Simulation summary

H + IrCl3 → HCl + IrCl2 (abstraction, gas phase) | transition-state theory with Eckart tunneling on ωB97M-V//ωB97X-D3(BJ) (remark: not checked against measurements; in ωB97M-V at 300 °C it's limited by collisions, so only an upper bound; overstated, as the saddle lies below the reactants; strong spin-orbit coupling is left out) | log10 of the high-pressure-limit rate constant (cm³ molecule⁻¹ s⁻¹) at 100 °C -8.7 | log10 of the high-pressure-limit rate constant (cm³ molecule⁻¹ s⁻¹) at 200 °C -8.6 | log10 of the high-pressure-limit rate constant (cm³ molecule⁻¹ s⁻¹) at 300 °C -8.6 | log10 of the high-pressure-limit rate constant (cm³ molecule⁻¹ s⁻¹) at 400 °C -8.5
the gas-phase reaction Al(CH3)3 + SiH3OH → Al(OSiH3)(CH3)2 + CH4, second reactant: a molecular model of a lone silanol, in its smallest model; surface modeled: silica | transition-state theory with Eckart tunneling on CCSD(T)//ωB97X-D3(BJ) (remark: not checked against measurements; overstated, as the saddle lies below the reactants) | log10 of the high-pressure-limit rate constant (cm³ molecule⁻¹ s⁻¹) at 100 °C -11.9 | log10 of the high-pressure-limit rate constant (cm³ molecule⁻¹ s⁻¹) at 200 °C -12.4 | log10 of the high-pressure-limit rate constant (cm³ molecule⁻¹ s⁻¹) at 300 °C -12.7 | log10 of the high-pressure-limit rate constant (cm³ molecule⁻¹ s⁻¹) at 400 °C -12.9
H + WOF4 → HF + WOF3 (abstraction, gas phase) | transition-state theory with Eckart tunneling on CCSD(T)//ωB97X-D3(BJ) (remark: not checked against measurements; a large T1 diagnostic; strong spin-orbit coupling is left out; its basis overbinds saddles with such heavy atoms, so the barrier is probably too low) | log10 of the high-pressure-limit rate constant (cm³ molecule⁻¹ s⁻¹) at 100 °C -21.3 | log10 of the high-pressure-limit rate constant (cm³ molecule⁻¹ s⁻¹) at 200 °C -19.6 | log10 of the high-pressure-limit rate constant (cm³ molecule⁻¹ s⁻¹) at 300 °C -18.2 | log10 of the high-pressure-limit rate constant (cm³ molecule⁻¹ s⁻¹) at 400 °C -17.0
gas-phase reaction Si(CH3)3(OCH3) + B(OH)(OSiH3)2 → Si(CH3)3(OB(OSiH3)2) + CH3OH, second reactant: a molecular model of boron's hydroxyl; surface modeled: silica | transition-state theory with Eckart tunneling on PBE0-D3(BJ)//ωB97X-D3(BJ) (remark: not checked against measurements) | log10 of the high-pressure-limit rate constant (cm³ molecule⁻¹ s⁻¹) at 100 °C -31.5 | log10 of the high-pressure-limit rate constant (cm³ molecule⁻¹ s⁻¹) at 200 °C -28.3 | log10 of the high-pressure-limit rate constant (cm³ molecule⁻¹ s⁻¹) at 300 °C -26.3 | log10 of the high-pressure-limit rate constant (cm³ molecule⁻¹ s⁻¹) at 400 °C -24.8
the gas-phase insertion Si(CH3)3(N(CH3)2) + SiF2 → CH3N(CH3)Si(CH3)2SiF2CH3 | transition-state theory with Eckart tunneling on r2SCAN-D4//ωB97X-D3(BJ) (remark: the same calculation in ωB97M-V missed its lab check on rates; may be far slower at low pressure) | log10 of the high-pressure-limit rate constant (cm³ molecule⁻¹ s⁻¹) at 100 °C -29.0 | log10 of the high-pressure-limit rate constant (cm³ molecule⁻¹ s⁻¹) at 200 °C -26.3 | log10 of the high-pressure-limit rate constant (cm³ molecule⁻¹ s⁻¹) at 300 °C -24.4 | log10 of the high-pressure-limit rate constant (cm³ molecule⁻¹ s⁻¹) at 400 °C -23.2
the gas-phase reaction Si(OCH3)3(CH2CH2CH3) + SiH3OH → Si(OCH3)2(OSiH3)(CH2CH2CH3) + CH3OH, second reactant: a molecular model of a lone silanol, in its smallest model; surface modeled: silica | transition-state theory with Eckart tunneling on ωB97M-V//ωB97X-D3(BJ) (remark: not checked against measurements) | log10 of the high-pressure-limit rate constant (cm³ molecule⁻¹ s⁻¹) at 100 °C -26.7 | log10 of the high-pressure-limit rate constant (cm³ molecule⁻¹ s⁻¹) at 200 °C -24.5 | log10 of the high-pressure-limit rate constant (cm³ molecule⁻¹ s⁻¹) at 300 °C -23.0 | log10 of the high-pressure-limit rate constant (cm³ molecule⁻¹ s⁻¹) at 400 °C -21.9
bimolecular gas-phase exchange PtF6 + AlCl3 → PtClF5 + AlCl2F | transition-state theory with Eckart tunneling on ωB97M-V//ωB97X-D3(BJ) (remark: not checked against measurements; in ωB97M-V at 300 °C it's limited by collisions, so only an upper bound; overstated, as the saddle lies below the reactants; the pair may be trapped as a complex; strong spin-orbit coupling is left out) | log10 of the high-pressure-limit rate constant (cm³ molecule⁻¹ s⁻¹) at 100 °C -9.6 | log10 of the high-pressure-limit rate constant (cm³ molecule⁻¹ s⁻¹) at 200 °C -9.6 | log10 of the high-pressure-limit rate constant (cm³ molecule⁻¹ s⁻¹) at 300 °C -9.5 | log10 of the high-pressure-limit rate constant (cm³ molecule⁻¹ s⁻¹) at 400 °C -9.5
vapor-phase BH3 addition to WOCl4 producing WH(BH2O)Cl4 | transition-state theory with Eckart tunneling on PBE0-D3(BJ)//ωB97X-D3(BJ) (remark: not checked against measurements; may be far slower at low pressure) | log10 of the high-pressure-limit rate constant (cm³ molecule⁻¹ s⁻¹) at 100 °C -12.4 | log10 of the high-pressure-limit rate constant (cm³ molecule⁻¹ s⁻¹) at 200 °C -12.5 | log10 of the high-pressure-limit rate constant (cm³ molecule⁻¹ s⁻¹) at 300 °C -12.5 | log10 of the high-pressure-limit rate constant (cm³ molecule⁻¹ s⁻¹) at 400 °C -12.5
the gas-phase protolysis WF6 + H2O2 → W(OOH)F5 + HF | transition-state theory with Eckart tunneling on PBE0-D3(BJ)//ωB97X-D3(BJ) (remark: the same calculation in ωB97M-V missed its lab check on rates) | log10 of the high-pressure-limit rate constant (cm³ molecule⁻¹ s⁻¹) at 100 °C -24.9 | log10 of the high-pressure-limit rate constant (cm³ molecule⁻¹ s⁻¹) at 200 °C -22.6 | log10 of the high-pressure-limit rate constant (cm³ molecule⁻¹ s⁻¹) at 300 °C -21.0 | log10 of the high-pressure-limit rate constant (cm³ molecule⁻¹ s⁻¹) at 400 °C -19.9
gas-phase reaction Hf(CH3O)3Cp + C6H5OH → Hf(OC6H5)(CH3O)3 + CpH, second reactant: a molecular model of a phenolic hydroxyl; surface modeled: an oxidised carbon mask, or a resist | transition-state theory with Eckart tunneling on PW6B95-D3(BJ)//ωB97X-D3(BJ) (remark: not checked against measurements; part of the path wasn't followed, so the barrier may be higher) | log10 of the high-pressure-limit rate constant (cm³ molecule⁻¹ s⁻¹) at 100 °C -24.3 | log10 of the high-pressure-limit rate constant (cm³ molecule⁻¹ s⁻¹) at 200 °C -22.7 | log10 of the high-pressure-limit rate constant (cm³ molecule⁻¹ s⁻¹) at 300 °C -21.6 | log10 of the high-pressure-limit rate constant (cm³ molecule⁻¹ s⁻¹) at 400 °C -20.7
vapor-phase NH3 addition to RuO4 producing RuO2(NH2O)(OH) | transition-state theory with Eckart tunneling on ωB97M-V//ωB97X-D3(BJ) (remark: not checked against measurements; part of the path wasn't followed, so the barrier may be higher; may be far slower at low pressure) | log10 of the high-pressure-limit rate constant (cm³ molecule⁻¹ s⁻¹) at 100 °C -23.9 | log10 of the high-pressure-limit rate constant (cm³ molecule⁻¹ s⁻¹) at 200 °C -21.5 | log10 of the high-pressure-limit rate constant (cm³ molecule⁻¹ s⁻¹) at 300 °C -20.0 | log10 of the high-pressure-limit rate constant (cm³ molecule⁻¹ s⁻¹) at 400 °C -18.8
vapor-phase conversion of Ir(acac)(CO)2 into IrH(CH3O)(acac)(CO)2 by oxidative addition of CH3OH, acac: acetylacetonate | transition-state theory with Eckart tunneling on ωB97M-V//ωB97X-D3(BJ) (remark: this method missed its lab check on rates; may be far slower at low pressure) | log10 of the high-pressure-limit rate constant (cm³ molecule⁻¹ s⁻¹) at 100 °C -37.7 | log10 of the high-pressure-limit rate constant (cm³ molecule⁻¹ s⁻¹) at 200 °C -32.9 | log10 of the high-pressure-limit rate constant (cm³ molecule⁻¹ s⁻¹) at 300 °C -29.6 | log10 of the high-pressure-limit rate constant (cm³ molecule⁻¹ s⁻¹) at 400 °C -27.3
the gas-phase reaction SiCl(CH3)3 + Si(OH)(OSiH3)3 → Si(CH3)3(OSi(OSiH3)3) + HCl, second reactant: a molecular model of a lone silanol; surface modeled: silica | transition-state theory with Eckart tunneling on ωB97M-V//ωB97X-D3(BJ) (remark: not checked against measurements) | log10 of the high-pressure-limit rate constant (cm³ molecule⁻¹ s⁻¹) at 100 °C -30.7 | log10 of the high-pressure-limit rate constant (cm³ molecule⁻¹ s⁻¹) at 200 °C -27.7 | log10 of the high-pressure-limit rate constant (cm³ molecule⁻¹ s⁻¹) at 300 °C -25.8 | log10 of the high-pressure-limit rate constant (cm³ molecule⁻¹ s⁻¹) at 400 °C -24.4
gas-phase reaction Si(CH3)3(N(CH3)2) + cyclo[OSiH2OSiH2OSiH2] → Si(CH3)3(OSiH2OSiH2OSiH2N(CH3)2), second reactant: a molecular model of a siloxane ring of three Si; surface modeled: silica | transition-state theory with Eckart tunneling on PW6B95-D3(BJ)//ωB97X-D3(BJ) (remark: not checked against measurements) | log10 of the high-pressure-limit rate constant (cm³ molecule⁻¹ s⁻¹) at 100 °C -29.8 | log10 of the high-pressure-limit rate constant (cm³ molecule⁻¹ s⁻¹) at 200 °C -27.0 | log10 of the high-pressure-limit rate constant (cm³ molecule⁻¹ s⁻¹) at 300 °C -25.1 | log10 of the high-pressure-limit rate constant (cm³ molecule⁻¹ s⁻¹) at 400 °C -23.8
gas-phase reaction MoO2Br2 + Si(OSiH3)3 → MoO2Br + SiBr(OSiH3)3, second reactant: a molecular model of an E′ centre, which is a threefold Si with an unpaired electron; surface modeled: silica | transition-state theory with Eckart tunneling on PW6B95-D3(BJ)//ωB97X-D3(BJ) (remark: not checked against measurements; the pair has a much lower bound form, so the molecule may stay on the site instead; part of the path wasn't followed, so the barrier may be higher; overstated, as the saddle lies below the reactants; another path may be far faster) | log10 of the high-pressure-limit rate constant (cm³ molecule⁻¹ s⁻¹) at 100 °C -12.8 | log10 of the high-pressure-limit rate constant (cm³ molecule⁻¹ s⁻¹) at 200 °C -13.6 | log10 of the high-pressure-limit rate constant (cm³ molecule⁻¹ s⁻¹) at 300 °C -14.1 | log10 of the high-pressure-limit rate constant (cm³ molecule⁻¹ s⁻¹) at 400 °C -14.4
gas-phase reaction HfCp2Cl2 + Si(NH2)4 → Hf(NHSi(NH2)3)CpCl2 + CpH, second reactant: a molecular model of an amino group; surface modeled: silicon nitride | transition-state theory with Eckart tunneling on PBE0-D3(BJ)//ωB97X-D3(BJ) (remark: not checked against measurements; another of the model's groups binds in the highest saddle, which may lie too low) | log10 of the high-pressure-limit rate constant (cm³ molecule⁻¹ s⁻¹) at 100 °C -24.4 | log10 of the high-pressure-limit rate constant (cm³ molecule⁻¹ s⁻¹) at 200 °C -22.8 | log10 of the high-pressure-limit rate constant (cm³ molecule⁻¹ s⁻¹) at 300 °C -21.7 | log10 of the high-pressure-limit rate constant (cm³ molecule⁻¹ s⁻¹) at 400 °C -20.9
gas-phase reaction MoOF4 + SiH(OSiH3)3 → Mo(Si(OSiH3)3)(OH)F4, second reactant: a molecular model of a hydride; surface modeled: silica | transition-state theory with Eckart tunneling on PBE0-D3(BJ)//ωB97X-D3(BJ) (remark: not checked against measurements) | log10 of the high-pressure-limit rate constant (cm³ molecule⁻¹ s⁻¹) at 100 °C -43.6 | log10 of the high-pressure-limit rate constant (cm³ molecule⁻¹ s⁻¹) at 200 °C -37.7 | log10 of the high-pressure-limit rate constant (cm³ molecule⁻¹ s⁻¹) at 300 °C -33.7 | log10 of the high-pressure-limit rate constant (cm³ molecule⁻¹ s⁻¹) at 400 °C -30.9
gas-phase insertion Pt(CH3)3Cp + SiH2 → Pt(SiH2CH3)(CH3)2Cp | transition-state theory with Eckart tunneling on r2SCAN-D4//ωB97X-D3(BJ) (remark: the same calculation in ωB97M-V missed its lab check on rates; may be far slower at low pressure) | log10 of the high-pressure-limit rate constant (cm³ molecule⁻¹ s⁻¹) at 100 °C -12.0 | log10 of the high-pressure-limit rate constant (cm³ molecule⁻¹ s⁻¹) at 200 °C -12.7 | log10 of the high-pressure-limit rate constant (cm³ molecule⁻¹ s⁻¹) at 300 °C -13.0 | log10 of the high-pressure-limit rate constant (cm³ molecule⁻¹ s⁻¹) at 400 °C -13.2
gas-phase reaction MoO2Br2 + HOSiH2OSiH2OH → MoO(OSiH2OSiH2OH)(OH)Br2, second reactant: a molecular model of a pair of neighbouring silanols; surface modeled: silica | transition-state theory with Eckart tunneling on PW6B95-D3(BJ)//ωB97X-D3(BJ) (remark: not checked against measurements; a proton relay through the neighboring OH wasn't searched, and can be far lower; another of the model's groups binds in the highest saddle, which may lie too low) | log10 of the high-pressure-limit rate constant (cm³ molecule⁻¹ s⁻¹) at 100 °C -21.1 | log10 of the high-pressure-limit rate constant (cm³ molecule⁻¹ s⁻¹) at 200 °C -20.2 | log10 of the high-pressure-limit rate constant (cm³ molecule⁻¹ s⁻¹) at 300 °C -19.6 | log10 of the high-pressure-limit rate constant (cm³ molecule⁻¹ s⁻¹) at 400 °C -19.2
gas-phase ligand exchange SiH2Cl2 + SiH2Cl2 → SiHCl3 + SiH3Cl | transition-state theory with Eckart tunneling on PW6B95-D3(BJ)//ωB97X-D3(BJ) (remark: not checked against measurements) | log10 of the high-pressure-limit rate constant (cm³ molecule⁻¹ s⁻¹) at 100 °C -37.1 | log10 of the high-pressure-limit rate constant (cm³ molecule⁻¹ s⁻¹) at 200 °C -32.3 | log10 of the high-pressure-limit rate constant (cm³ molecule⁻¹ s⁻¹) at 300 °C -29.1 | log10 of the high-pressure-limit rate constant (cm³ molecule⁻¹ s⁻¹) at 400 °C -26.9
silyl-transfer reaction Ti(CH3)Cl3 + SiH4 → Ti(SiH3)(CH3)Cl2 + HCl in the gas phase | transition-state theory with Eckart tunneling on PW6B95-D3(BJ)//ωB97X-D3(BJ) (remark: not checked against measurements) | log10 of the high-pressure-limit rate constant (cm³ molecule⁻¹ s⁻¹) at 100 °C -39.3 | log10 of the high-pressure-limit rate constant (cm³ molecule⁻¹ s⁻¹) at 200 °C -33.7 | log10 of the high-pressure-limit rate constant (cm³ molecule⁻¹ s⁻¹) at 300 °C -30.0 | log10 of the high-pressure-limit rate constant (cm³ molecule⁻¹ s⁻¹) at 400 °C -27.4
gas-phase protolysis MoCp(CO)2(NO) + HCOOH → Mo(HCOO)(CO)2(NO) + CpH | transition-state theory with Eckart tunneling on PBE0-D3(BJ)//ωB97X-D3(BJ) (remark: the same calculation in ωB97M-V missed its lab check on rates) | log10 of the high-pressure-limit rate constant (cm³ molecule⁻¹ s⁻¹) at 100 °C -31.4 | log10 of the high-pressure-limit rate constant (cm³ molecule⁻¹ s⁻¹) at 200 °C -28.0 | log10 of the high-pressure-limit rate constant (cm³ molecule⁻¹ s⁻¹) at 300 °C -25.7 | log10 of the high-pressure-limit rate constant (cm³ molecule⁻¹ s⁻¹) at 400 °C -24.0
the gas-phase insertion RhCl(PF3)2 + SiH2 → Rh(SiH2Cl)(PF3)2 | transition-state theory with Eckart tunneling on CCSD(T)//ωB97X-D3(BJ) (remark: the same calculation in ωB97M-V missed its lab check on rates; in ωB97M-V at 300 °C it's limited by collisions, so only an upper bound; overstated, as the saddle lies below the reactants; may be far slower at low pressure; its basis overbinds saddles with such heavy atoms, so the barrier is probably too low) | log10 of the high-pressure-limit rate constant (cm³ molecule⁻¹ s⁻¹) at 100 °C -9.4 | log10 of the high-pressure-limit rate constant (cm³ molecule⁻¹ s⁻¹) at 200 °C -9.3 | log10 of the high-pressure-limit rate constant (cm³ molecule⁻¹ s⁻¹) at 300 °C -9.3 | log10 of the high-pressure-limit rate constant (cm³ molecule⁻¹ s⁻¹) at 400 °C -9.2
gas-phase NH3 activation by RhCl(CO) through oxidative addition to yield RhH(NH2)Cl(CO) | transition-state theory with Eckart tunneling on ωB97M-V//ωB97X-D3(BJ) (remark: this method missed its lab check on rates; needs a change of spin, so may be far slower; may be far slower at low pressure) | log₁₀ k_∞ at 100 °C (singlet PES, k_∞ in cm³ molec⁻¹ s⁻¹) -19.6 | log₁₀ k_∞ at 200 °C (singlet PES, k_∞ in cm³ molec⁻¹ s⁻¹) -18.1 | log₁₀ k_∞ at 300 °C (singlet PES, k_∞ in cm³ molec⁻¹ s⁻¹) -17.2 | log₁₀ k_∞ at 400 °C (singlet PES, k_∞ in cm³ molec⁻¹ s⁻¹) -16.4